DFT results

Q: What does RPBE give for a single Sn adatom at a close-packed step of Ni(100)?
A: The nearest-neighbour distance to Ni at the foot of the step is 2.63 Å, the atoms-in-molecules (Bader) charge at the step foot is 0.37 e and the Hirshfeld spin moment, absolute value, at the step's foot is 0.08 Bohr magnetons.